DFT results

- Sc3Cu2Al7 (R-3m): DFT-r2SCAN bulk modulus B0 102 GPa
- Sc2Te2S2O13 (P-1): DFT-r2SCAN bulk modulus B0 41 GPa
- Ta2NiAs (P21/m): DFT-r2SCAN bulk modulus B0 225 GPa
- CaLa5S8 (I-4): DFT-r2SCAN bulk modulus B0 72 GPa
- Sc2CuZn2 (C2/m): DFT-r2SCAN bulk modulus B0 87 GPa
- Ca2Pt3O8 (C2/m): DFT-r2SCAN bulk modulus B0 131 GPa
- Sr3Rh4Sn4 (I-43m): DFT-r2SCAN bulk modulus B0 86 GPa
- LaNiRhSbAs (P4/nmm): DFT-r2SCAN bulk modulus B0 118 GPa
- TbPt4In (F-43m): DFT-r2SCAN bulk modulus B0 179 GPa
- FeTaTe2 (P21/c): r²SCAN+rVV10 bulk modulus B0 39 GPa
- ScHf2Pd4Si4 (Immm): DFT-r2SCAN bulk modulus B0 168 GPa
- Na5CuO2S (P4/mmm): DFT-r2SCAN bulk modulus B0 42 GPa
- SrIr2Al10 (Cmcm): DFT-r2SCAN bulk modulus B0 119 GPa
- CsNb4Cl11 (Pmma): DFT-r2SCAN bulk modulus B0 22 GPa
- Ba4As2Se (Fd-3m): r²SCAN+rVV10 bulk modulus B0 28 GPa
- TiNb2Cu (P4mm): DFT-r2SCAN bulk modulus B0 150 GPa
- Pd5SnP (P4/mmm): DFT-r2SCAN bulk modulus B0 171 GPa
- Ba6Mg5Ag (Cmmm): DFT-r2SCAN bulk modulus B0 18 GPa
- C9H9Br3 (P-1): r²SCAN+rVV10 bulk modulus B0 13 GPa
- LiZr2(AsO4)3 (R-3c): DFT-r2SCAN bulk modulus B0 72 GPa
- BaNiAl9 (P63/mmc): DFT-r2SCAN bulk modulus B0 74 GPa
- ordered Sr0.5Ca0.5Se (R-3m): r²SCAN+rVV10 bulk modulus B0 50 GPa
- Ti4InAlC2 (P-6m2): DFT-r2SCAN bulk modulus B0 143 GPa
- ordered Sb2Te1.5Se1.5 (Cm): r²SCAN+rVV10 bulk modulus B0 32 GPa